Calculated properties

Formula; Symmetry; System; Functional; Bader charge of the Li atom (defect charge +1) [e]
Pb2ZrTiO6; R3m, rhombohedral; Li in an interstitial position (Li(i)); r2SCAN; 0.87